Calculated properties

When the (010) surface of Al5InN6 in C2/m (4.4 Å film) is calculated with DFT (PBE), the WF is 4.47 eV.

We ran rev-vdW-DF2 on the (11-20) facet of cobalt nickel silicide CoNiSi₄ in R-3m (film thickness 3.8 Å) and found that its WF is 4.74 eV.

We ran r2SCAN meta-GGA on the (110) facet of tetragonal CrB (film thickness 6.1 Å) and found that its WF is 5.06 eV. Measurements on CrB (Cmcm) find a work function of 3 eV (thermionic emission).

We ran DFT (PBEsol) on a (10-10) film of titanium rhenium silicide TiReSi (thickness ≈ 8 Å, indices referred to the ordered cell, Co substituted for the outermost Re) and found that its WF is 4.28 eV.